Simulation summary

the (001) fcc titanium surface (6.2 Å thick film) was studied in DFT (PBE), where its mean NN distance equals 2.799 Å, its geometric slab thickness excluding atomic radii equals 3.806 Å and its minimum atomic pair distance r$_{min}$ equals 2.799 Å.
the (110) AgPbSn surface (Fmmm, orthorhombic) (4.9 Å thick film) was studied in DFT (PBEsol), where its mean NN distance equals 2.879 Å, its geometric slab thickness excluding atomic radii equals 3.459 Å and its minimum atomic pair distance r$_{min}$ equals 2.837 Å.
Within DFT (PBE), the (100) CaNi$_2$As$_2$ surface (I4/mmm, tetragonal) (4.1 Å thick film) is found to have a mean NN distance of 2.398 Å, a geometric slab thickness excluding atomic radii of 3.125 Å and a minimum atomic pair distance r$_{min}$ of 2.295 Å.
Within PBE+D3(BJ), a sheet of GaS (R-3m) (1 layer) is found to have a mean NN distance of 2.346 Å, a thickness between the outermost atoms of 4.628 Å and an a of 3.597 Å.
Within DFT (PBEsol), the (001) silver diphosphide surface (P2$_1$/c, monoclinic) (14.2 Å thick film) is found to have a mean NN distance of 2.261 Å, a geometric slab thickness excluding atomic radii of 13.12 Å and a minimum atomic pair distance r$_{min}$ of 2.106 Å.
the (100) ordered W$_{0.5}$Mo$_{0.5}$N surface (Imm2, orthorhombic) (7.2 Å thick film) was studied in DFT (PBE), where its mean NN distance equals 2.124 Å, its geometric slab thickness excluding atomic radii equals 5.608 Å and its minimum atomic pair distance r$_{min}$ equals 2.067 Å.
Within DFT (PBEsol), the (010) MnP-type chromium phosphide surface (7.5 Å thick film) (remark: doubtful) is found to have a mean NN distance of 2.237 Å, a geometric slab thickness excluding atomic radii of 6.026 Å and a minimum atomic pair distance r$_{min}$ of 2.183 Å.
the (100) thallium gallium telluride surface (I4/mcm, tetragonal) (12.5 Å thick film) was studied in DFT (r2SCAN), where its mean NN distance equals 2.849 Å, its geometric slab thickness excluding atomic radii equals 11.41 Å and its minimum atomic pair distance r$_{min}$ equals 2.626 Å.
Within DFT (PBE), the (010) Mo$_4$Ag surface (Fmmm, orthorhombic) (8.8 Å thick film) is found to have a mean NN distance of 2.632 Å, a geometric slab thickness excluding atomic radii of 7.085 Å and a minimum atomic pair distance r$_{min}$ of 2.493 Å.
Within DFT (PBEsol), a (100) film of SrAl4 (about 11 Å thick, with In for the outermost Al) is found to have a mean NN distance of 2.820 Å, a thickness between the outermost atoms of 9.458 Å and a nearest-neighbor distance between a substituted site and the rest of the film of 2.814 Å.
The (11-20) surface of theta-TaN (P-6m2) (8.8 Å film) was studied in DFT (r2SCAN), where its mean NN distance equals 2.155 Å, its geometric slab thickness excluding atomic radii equals 7.183 Å and its minimum atomic pair distance r$_{min}$ equals 2.058 Å.
A sheet of W2S3Te (Pmn21) (2 layers) was studied in PBE+D3(BJ), where its mean NN distance equals 2.459 Å, its thickness between the outermost atoms equals 9.960 Å and its average layer-to-layer distance equals 6.433 Å.
Within DFT (PBE), a two-dimensional (2D) nanosheet of Bi$_3$SbTe$_4$Se$_2$ is found to have a mean NN distance of 2.996 Å, a thickness between the outermost atoms of 7.427 Å, an a of 4.316 Å, a lattice parameter b of 7.486 Å, an average distance between Bi and its 6 nearest neighbours of 3.143 Å and an average distance between Sb and its 6 nearest neighbours of 3.027 Å.
A two-dimensional (2D) nanosheet of ordered InSe$_{0.5}$S$_{0.5}$ (P3m1, trigonal) (2 ML) was studied in PBE+D3(BJ), where its mean NN distance equals 2.599 Å, its thickness between the outermost atoms equals 13.48 Å and its average layer-to-layer distance equals 8.203 Å.
The (001) surface of WGeSi (Cmcm) (7.0 Å film) was studied in DFT (PBE), where its mean NN distance equals 2.551 Å, its geometric slab thickness excluding atomic radii equals 5.289 Å and its minimum atomic pair distance r$_{min}$ equals 2.503 Å.
Within DFT (PBEsol), the (100) ordered Cd$_{0.6}$Hg$_{0.4}$Te surface (I-4m2, tetragonal) (9.2 Å thick film) is found to have a mean NN distance of 2.772 Å, a geometric slab thickness excluding atomic radii of 7.468 Å and a minimum atomic pair distance r$_{min}$ of 2.761 Å.
Within DFT (PBEsol), the (010) HfPtSi$_2$ surface (Pmc2$_1$, orthorhombic) (20.4 Å thick film) is found to have a mean NN distance of 2.533 Å, a geometric slab thickness excluding atomic radii of 19.43 Å and a minimum atomic pair distance r$_{min}$ of 2.445 Å.
Within DFT (PBEsol), the (11-20) surface of CaIn2P2 (P63/mmc) (6.0 Å film) is found to have a mean NN distance of 2.562 Å, a geometric slab thickness excluding atomic radii of 4.206 Å and a minimum atomic pair distance r$_{min}$ of 2.443 Å.
Within DFT (PBE), the (001) surface of rock-salt YBi (Fm-3m) (15.8 Å film) is found to have a mean NN distance of 3.119 Å, a geometric slab thickness excluding atomic radii of 12.97 Å and a minimum atomic pair distance r$_{min}$ of 3.054 Å.
Within DFT (PBEsol), the (0001) surface of D019 Ti3Sn (P63/mmc) (4.7 Å film) is found to have a mean NN distance of 2.724 Å, a geometric slab thickness excluding atomic radii of 2.966 Å and a minimum atomic pair distance r$_{min}$ of 2.646 Å.
A (110) slab of orthorhombic tridymite (silica) (C222$_1$, orthorhombic) (13.1 Å thick film) was studied in DFT (PBEsol), where its mean NN distance equals 1.605 Å and its minimum atomic pair distance r$_{min}$ equals 1.544 Å.
Within DFT (r2SCAN), the (001) surface of CuS2 (Pa-3) (5.7 Å film) is found to have a mean NN distance of 2.152 Å, a geometric slab thickness excluding atomic radii of 4.101 Å and a minimum atomic pair distance r$_{min}$ of 2.045 Å.
Within DFT (r2SCAN), the (100) surface of Sr2ZrTiO6 (I4/m) (5.6 Å film) is found to have a mean NN distance of 2.011 Å, a geometric slab thickness excluding atomic radii of 4.800 Å and a minimum atomic pair distance r$_{min}$ of 1.765 Å.
Within DFT (PBE), the (110) Nb$_2$WCrN$_2$ surface (P4mm, tetragonal) (4.3 Å thick film) (remark: doubtful) is found to have a mean NN distance of 2.106 Å, a geometric slab thickness excluding atomic radii of 2.401 Å and a minimum atomic pair distance r$_{min}$ of 1.990 Å.
the (110) VAl surface (P4/mmm, tetragonal) (15.1 Å thick film) was studied in DFT (PBE), where its mean NN distance equals 2.641 Å, its geometric slab thickness excluding atomic radii equals 13.34 Å and its minimum atomic pair distance r$_{min}$ equals 2.559 Å.
the (11-20) 211 MAX phase Zr$_2$AlC surface (6.5 Å thick film) was studied in DFT-LDA, where its mean NN distance equals 2.270 Å, its geometric slab thickness excluding atomic radii equals 4.838 Å and its minimum atomic pair distance r$_{min}$ equals 2.122 Å.
Within DFT (PBEsol), the (110) surface of PtNiSi2 (P4mm) (6.9 Å film) is found to have a mean NN distance of 2.352 Å, a geometric slab thickness excluding atomic radii of 4.725 Å and a minimum atomic pair distance r$_{min}$ of 2.303 Å.
The (10-11) surface of In (R-3m) (14.4 Å film) was studied in DFT (PBE), where its mean NN distance equals 3.263 Å, its geometric slab thickness excluding atomic radii equals 11.38 Å and its minimum atomic pair distance r$_{min}$ equals 3.263 Å.
Within DFT (PBEsol), the (100) CoPtGeSi surface (P2$_1$, monoclinic) (14.3 Å thick film) is found to have a mean NN distance of 2.354 Å, a geometric slab thickness excluding atomic radii of 12.68 Å and a minimum atomic pair distance r$_{min}$ of 2.286 Å.
The (001) surface of scheelite-type YVO4 (I41/a) (8.5 Å film) was studied in DFT (PBE), where its mean NN distance equals 1.825 Å, its geometric slab thickness excluding atomic radii equals 7.452 Å and its minimum atomic pair distance r$_{min}$ equals 1.706 Å.
Within PBE+D3(BJ), a two-dimensional (2D) nanosheet of 1T-platinum diselenide (3 ML) is found to have a mean NN distance of 2.520 Å, a thickness between the outermost atoms of 12.41 Å and an average layer-to-layer distance of 4.903 Å.
Within PBE+D3(BJ), a two-dimensional (2D) nanosheet of MoSSe (Cm, monoclinic) (2 ML) is found to have a mean NN distance of 2.440 Å, a thickness between the outermost atoms of 9.639 Å and an average layer-to-layer distance of 6.214 Å.